{"formula": "CaAg₂PbSSe₃", "sg": "P1", "case": "at 0.5 GPa", "xc": "DFT-HSE06", "electronic density of states near the Fermi level (within about 0.2 eV) [states/eV per atom]": 0.357}